DFT results

At the r²SCAN level, the neutral manganese vacancy (V_Mn) in Bi2MnS4 [No. 12] (2a position, fractional coordinates 0, 0, 0, manganese-rich environment) shows an E_form of 2.82 eV. According to r²SCAN, the neutral barium vacancy (V_Ba) in BaHfSi3O9 [No. 188] (Ba-rich growth conditions) has an E_form of 11.53 eV. At the r²SCAN level, the neutral boron vacancy (V_B) in LiBC4N4 [No. 215] (B-rich growth conditions) shows an E_form of 4.36 eV. At the r²SCAN level, the neutral silicon vacancy (V_Si) in Bi4Si3O12 [No. 220] (Si-rich growth conditions) shows an E_form of 12.55 eV. According to r2SCAN+rVV10, a neutral La vacancy in La3Au3Sb4 [I-43d] (La-rich) has an E_form of 5.70 eV. At the r2SCAN+U level, the neutral iron vacancy (V_Fe) in alpha-Fe2O3 [No. 167] (Fe-rich growth conditions) shows an E_form of 7.17 eV. According to r²SCAN, the neutral silicon vacancy (V_Si) in CaMgSi [No. 62] (Si-rich growth conditions) has an E_form of 2.54 eV. According to r²SCAN, the neutral tantalum vacancy (V_Ta) in TaNb2O6 [No. 136] (Ta-rich growth conditions) has an E_form of 3.17 eV.